First-principles data

rev-vdW-DF2 run on bare Rh(111), ordered monolayer of the carboxylic acid C12H24O2 (R-COOH → RCOO* + ½ H2, R = undecyl), 4.6 molecules per nm², 2 per cell (remark: this kind of calculation missed its lab check) finished: monolayer height, measured from the uncoated surface's highest atom to the molecules' highest atom with H omitted = 14.4 Å
RPBE//r²SCAN+rVV10 run on fivefold site on the (01-12) surface of GaF3, reaction Ga* + 3 F* + PEt3(g) → Ga vacancy + GaF3(PEt3)(g) at a top Ga atom (originally bonded to 5 F), 2.01 nm² cell (remark: not checked against measurements) finished: ΔE_overall per atom removed = 0.83 eV
LAK on r²SCAN geometries run on non-crystalline In–Ga–Zn oxide with [In]:[Ga]:[Zn] = 3:2:1, H atom (of a hydroxyl; nearest O at 0.978 and 2.36 Å; its O has Ga at 1.98 Å (which has 4 O), In at 2.17 Å (6 O)) at interstitial H (charge -1; as a hydroxyl; nearest metals Ga at 2.4 Å, In at 2.5 Å, In at 2.8 Å, In at 3.0 Å and In at 3.6 Å) (remark: such values missed their lab check, which had only other elements; a learned potential made the glass; it may ionize in a larger cell; metals trap two of the electrons, and in HSE06 such forms are almost never as stable as charge +1) finished: ²H quadrupole coupling constant C_Q = 0.263 MHz, asymmetry parameter η of the electric field gradient tensor = 0.09
DFT (LDA) run on wurtzite AlN with 8.33% Zn and 8.33% Zr on the cation sublattice, (0001) film at -2% biaxial strain, one quasi-random Al40Zn4Zr4N48 cell, uniform polarization reversal through the layered hexagonal structure (remark: the same calculation in r2SCAN+rVV10 missed its lab check; real films switch at far lower fields) finished: intrinsic coercive field from the maximum slope of the switching path, forward = 38.9 MV/cm, intrinsic switching field from the maximum slope of the energy path, backward = 39.1 MV/cm
PBEsol on r²SCAN geometries run on NiSi2 (space group Fm-3m), Re on Si's site (remark: not checked against measurements) finished: dissolution energy of Re with elemental bulk Re and Si as reference states = 1.49 eV
r²SCAN + T-matrix and Boltzmann transport run on diamond (carbon), Zn substitutional, neutral, 2 unpaired electrons (remark: this method missed its lab check; leaves out scattering by the defect's spin or reorientation; rough, as it's largely extrapolated to long waves; rough, as its spin state depends on the k-points) finished: κL at 300 K with 1 × 10²¹ defects/cm³ = 62.3 W m-1 K-1
harmonic transition-state theory on optB88-vdW//rev-vdW-DF2 run on elementary step MoBr2* → MoBr* + Br* on the Si termination of tetragonal MoSi2(112) at 12.1 nm⁻² O precoverage, 1.24 nm² cell (remark: the same calculation in rev-vdW-DF2 missed its lab check on clean surfaces' barriers; the surface itself rearranges; the layer rearranges into a higher form than its reference, and a lower one may exist; the layer has a lower arrangement that the search missed; the saddle has no imaginary mode on a rigid slab; may include a further rebuilding of the surface) finished: log10(k_rev/s⁻¹) at 300 °C, per site at unit coverages = 4.0
LAK with a full core hole on r²SCAN geometries run on amorphous oxide of In and Ga in the atomic ratio 2:1, O atom (of a hydroxyl; neighbours In at 2.19 Å (which has 6 O), In at 2.34 Å (6 O), In at 2.49 Å (6 O); H at 0.979 Å; 0.98 Å from the defect) at interstitial H (charge +1; as a hydroxyl; nearest metals In at 2.5 Å, In at 2.7 Å, In at 2.7 Å, In at 2.8 Å and In at 2.9 Å), 1 eV broadening, energy scale calibrated to ZnO's measured peak (remark: such values missed their lab check; a learned potential made the glass) finished: O K-edge absorption threshold (taken at a cross-section of 0.25 Mb) = 532.87 eV, spectral centroid Ec of the oxygen K-edge absorption in the range 528 to 548 eV = 539.17 eV, energy position of peak 1 of 3 in the O K-edge X-ray absorption near-edge structure = 534.5 eV, energy of the 2nd of 3 maxima in the oxygen K-edge X-ray absorption spectrum = 536.2 eV, energy of the 3rd of 3 absorption maxima at the oxygen K edge = 538.6 eV
r²SCAN+rVV10 run on bare Mo(110), band of the rock of CH3 bonded to two Mo and Pt (2 modes per cell) at the reacting site after the step Pt(MeCp)Me3 → Pt(MeCp)Me2* + Me*, 1.1 nm² cell (remark: such values missed their lab check in r2SCAN+rVV10; other bonds also changed, which the equation doesn't show; the product may have lower forms) finished: mean harmonic wavenumber weighted by IR intensity = 743 cm-1, harmonic frequency with H replaced by D = 557 cm-1
r²SCAN+rVV10 run on one ruthenium adatom on a 1×1 commensurate zinc overlayer two atomic layers thick on Cu(100) (remark: this method missed its lab check on metal adatoms; a lower site may have been missed; the added element's arrangement is assumed; one such structure, met by chance) finished: adsorption energy of the atom from vacuum, after it has incorporated into or reconstructed the surface = -6.700 eV
r²SCAN molecular dynamics run on initially adsorbate-free Al(111) slab with Cl added at an areal density of 14.5 nm⁻², recoil ejection of Cl from the surface, kick along the outward normal to the Cl atom, which has 1 Cl-Al bond to the surface and is outermost, 0.83 nm² cell at 0 K (remark: this method missed its lab check on differences between elements' cohesive energies) finished: ejection threshold energy, Cl leaving as Cl3Al = 4.14 eV
DFT (r2SCAN) run on non-crystalline In–Ga–Zn oxide with [In]:[Ga]:[Zn] = 2:1:3, Ga atom (bonded to 5 O; 3.33 Å from the defect) at an O vacancy (charge 0; the missing O was bonded to 3 In and 1 Zn; nearest metals Zn at 1.9 Å, In at 1.9 Å, In at 2.1 Å, In at 2.3 Å and Ga at 3.3 Å) (remark: not checked against measurements; a learned potential made the glass; with the core hole its sign may differ) finished: Ga 1s binding energy shift without final-state effects, relative to the Ga average in the defect-free film = 0.23 eV, initial-state chemical shift of the Ga 1s XPS binding energy from the same atom's defect-free value = 0.06 eV
rev-vdW-DF2 run on HCl/D0_23-ZrAl3(110) (Al-terminated) (remark: this method missed its lab check on binding energies) finished: ΔG_ads (harmonic approximation, 200 °C, 10 Pa) = 0.67 eV, ΔG_ads (harmonic approximation, 300 °C, 10 Pa) = 0.85 eV, ΔG_ads (harmonic approximation, 400 °C, 10 Pa) = 1.04 eV
r²SCAN+rVV10 run on α-cristobalite SiO2(101) with 4.9 single silanols per nm², Al atom (bonded to 2 C and Cl, and to O of the surface) of intact adsorbed [AlMe2Cl]2, coverage 0.61 per nm² (remark: partly dissociated, with a bond stretched by over 18%) finished: d(Al–C) = 1.94 Å, d(Al–Cl) = 2.32 Å, length of the Al-O bond to the substrate = 1.92 Å, vertical position with respect to the top non-H surface atom prior to adsorption = 1.7 Å
r²SCAN with semicore states run on amorphous oxide of In and Zn in the atomic ratio 2:1, O atom (bonded to 4 In at 2.08 to 2.31 Å), defect-free, quenched sample 8 (remark: such values missed their lab check; a learned potential made the glass) finished: ¹⁷O C_Q = -2.92 MHz
rev-vdW-DF2 run on Cl absorbed interstitially just beneath the CoSi(100) surface with Co/Si termination, 1.3 Cl atoms/nm², most stable site 2.15 to 4.3 Å deep (remark: metastable, as a structure with a displaced host atom lies over 1 eV lower) finished: frequency ν of the softest of the three localized Cl modes with the host held fixed = 311 cm-1, second lowest of the three Cl normal-mode frequencies in a rigid host = 378 cm-1, highest of the three vibrational frequencies of Cl (host atoms fixed) = 481 cm-1
DFT (r2SCAN) run on Pt atom occupying an Zr site in amorphous ZrB2, mean over sites (remark: not checked against measurements; a learned potential made the glass) finished: substitutional formation energy referenced to bulk Pt and bulk Zr = 1.61 eV
hybrid DFT (HSE06) run on monoclinic zirconium dioxide, F–F defect pair (F_O–F_O), charge +1, spin 1/2, on the O site with 3 Zr at a mean 2.09 Å and the O site with 3 Zr at a mean 2.09 Å, about C1 symmetry, nucleus: Zr with 5 O at 2.11 to 2.20 Å and 2 F at 2.21 Å, with the most spin (remark: hardly checked against measurements for such a metal; much of the isotropic part may be the PAW potential's error; the isotropic part is numerically unsure by about 3 MHz; the orbital term is left out, and may be large; the isotropic part lacks core polarization) finished: isotropic ⁹¹Zr HFCC = 86.8 MHz
r²SCAN molecular dynamics run on Si(100)-(2×1), with one H on each dimer atom, then modified (added HF: 3.4 per nm²), recoil ejection of F from the surface, kick along the outward normal to the F atom, which has 1 F-Si bond to the surface and is outermost, 1.18 nm² cell at 0 K (remark: this method missed its lab check on differences between elements' cohesive energies; may be off, as the trajectory didn't conserve energy well) finished: ejection threshold energy, F leaving as F3Si = 5.85 eV
rev-vdW-DF2 run on hydroxylated MgO(111), with 13.1 bridging OH per nm², band of the skeletal bend at N bonded to two C and Hf (mixed with the antisymmetric Hf-N stretch of N bonded to two C and Hf; rock of CH3 bonded to N; one mode per cell) at the reacting site after the step O-H* + Hf(NMe2)4 → O-Hf(NMe2)3* + HNMe2, 0.9 nm² cell (remark: not checked against measurements; the product may have lower forms) finished: infrared intensity per cell for polarization perpendicular to the surface = 12 km/mol
r²SCAN-D4/SMD//B3LYP-D4 run on the aqueous cleavage of the In-O bond of In(OH)F(H2O)-OIn(OH)2(H2O) (a cluster model of In2O3) by HCl, 3 further explicit waters, etchant at 1 mol/L, its parts already together, a path on which the metal first binds the new group (remark: this method missed its lab check; the metal has fewer neighbors than in many solids, so may react far more easily than its film; the metal may hold too few waters; ωB97M-V's barriers on metals are below measured ones; forms with a further bridge, which can be much lower, were left out) finished: Gibbs energy of activation at 25 °C taken as the largest increase from the reactants or any preceding minimum = 34.9 kJ/mol, log10 of the reaction rate per bond in 1/s from the Eyring equation at 25 °C with the preassociated etchant complex at 1 M = 6.7
optB88-vdW//rev-vdW-DF2 run on CHNH on the θ-CuAl2(101) surface terminated by Al and Cu (remark: the same calculation in rev-vdW-DF2 missed its lab check) finished: ΔE_form with CH4, NH3 and H2 gases as the energy reference = 1.32 eV
HSE06 on r²SCAN+rVV10 geometries run on a bilayer of GaSe-type GaInS2 (S-In-Ga-S from the bottom) on PtSe2 in AbC AbbA stacking, sites lettered from the bottom, anions in capitals, strained to a common lattice (remark: not checked against measurements) finished: calculated electronic band gap = 1.93 eV
r²SCAN-D4/SMD//B3LYP-D4 run on aqueous-phase scission of the silicon–oxygen bond in Si(OH)3-OSiH3 (a molecular model for SiO2) by H3PO4, 3 further explicit waters, etchant at 1 mol/L, associative path (remark: this method missed its lab check) finished: complexation free energy at 25 °C (reactant complex minus separated reactants) = 4.8 kJ/mol
ωB97M-V//ωB97X-D3(BJ) run on bimolecular gas-phase abstraction step NH2 + Si(CH3)4 → NH3 + Si(CH2)(CH3)3 finished: Eckart transmission coefficient for the highest-energy transition state at 100 °C = 9.2, Eckart transmission coefficient for the highest-energy transition state at 200 °C = 3.8, Eckart transmission coefficient for the highest-energy transition state at 300 °C = 2.5, Eckart transmission coefficient for the highest-energy transition state at 400 °C = 1.9
HSE06-D3(BJ)//r²SCAN+rVV10 run on H-terminated Ge(111) (one H per surface Ge atom), etch step (*Ge)2GeF2 → the surface without it + GeF2(g) (GeF2 leaving; once the site has reacted with 1 HF), 1.25 nm² cell (remark: r2SCAN+rVV10 missed its lab check on barriers; the products lie above the transition state; the saddle covers only part of the step; the saddle may be that of another motion) finished: reaction barrier height = 1.62 eV, overall energy barrier (largest increase from any state to a subsequent one, including desorption) = 2.29 eV
LDA + Kubo-Greenwood on PBEsol geometries run on titanium disilicide (TiSi2) (space group Fddd), Cl randomly substituted for Si, 2.9 per 100 lattice sites, or 4% of the Si sites, atoms at rest, averaged over directions (remark: the extrapolation to zero broadening is over 20% unsure) finished: electrical resistivity in the T → 0 limit = 41.7 μΩ cm, specific residual resistivity of the defects ρ0/c = 15 μΩ cm per % of sites
rev-vdW-DF2 run on bare rutile GeO2(110), ordered monolayer of the thiol C4H10S (R-SH → RS* + H*, R = butyl, H* on a surface anion), 3.74 molecules per nm², 2 per cell (remark: sensitive to the slab's thickness) finished: number of gauche dihedrals in the tail chains = 0 per cell, number of adsorbate–surface bonds averaged over the molecules = 1 per molecule, mean bond length between adsorbate S and surface Ge = 2.34 Å
harmonic transition-state theory on r²SCAN+rVV10//rev-vdW-DF2 run on reaction Ru(EtCp)* → Ru(cyclo[C(CH2CH2)CHCHCHCH])* + H* on Al/Ru-terminated RuAl(110) (remark: the same calculation in rev-vdW-DF2 missed its lab check on barriers; the slab's lower magnetic state isn't used) finished: log10 of the forward rate coefficient in s⁻¹ at 200 °C = 6.9, log10 of the forward rate coefficient in s⁻¹ at 300 °C = 7.8, log10 of the forward rate coefficient in s⁻¹ at 400 °C = 8.5, log10(k_rev/s⁻¹) at 300 °C, per site at unit coverages = 6.0
hybrid DFT (HSE06) run on alpha-gallium nitride, Ca–P defect pair (Ca_Ga–P_N), in its lowest form at each charge (remark: not checked against measurements) finished: ΔEf (q = +1, EF = E_VBM) at a hydrostatic volume change ΔV/V0 = -1.5% = 450 meV, ΔEf (q = +1, EF = E_VBM) at a hydrostatic volume change ΔV/V0 = +1.5% = -449 meV, formation energy at -2% (001) biaxial strain relative to the unstrained crystal, charge state +1, Fermi level at the valence band maximum = 828 meV, formation energy at +2% (001) biaxial strain relative to the unstrained crystal, charge state +1, Fermi level at the valence band maximum = -791 meV, change in defect formation energy at -1% strain under uniaxial stress along [100] for charge state +1, most favorable orientation, Fermi level at the VBM = 62 meV, change in defect formation energy at +1% strain under uniaxial stress along [100] for charge state +1, most favorable orientation, Fermi level at the VBM = -214 meV
RPBE//r²SCAN+rVV10 run on (001) surface of monoclinic HfO2, hydroxylated with 7.6 bridging OH per nm², reaction O-H* + (O)2GaMe* → (O)3Ga* + CH4 (later ligand exchange; following O-H* + GaMe3 → O-GaMe2* + CH4 and then O-H* + O-GaMe2* → (O)2GaMe* + CH4; the grafted Ga is bonded to three O of the surface), 1.06 nm² cell (remark: r2SCAN+rVV10 missed its lab check on barriers; a higher saddle may lie on the way; may be largely strain) finished: activation energy Ea = 2.17 eV, reverse barrier height measured from the adsorbed product state = 1.00 eV
DFT (PBEsol) run on vacancy-compensated Nd-doped Pca2₁ HfO2, Nd on 6.25% of cation sites and vacancies on 1.56% of O sites, (001) film at 0% biaxial strain, one quasi-random Hf30Nd2O63 cell, uniform polarization reversal through the tetragonal structure (remark: the same calculation in r2SCAN+rVV10 missed its lab check; the tetragonal structure is distorted; real films switch at far lower fields) finished: intrinsic coercive field from the maximum slope of the switching path, forward = 16.5 MV/cm, intrinsic switching field from the maximum slope of the energy path, backward = 12.0 MV/cm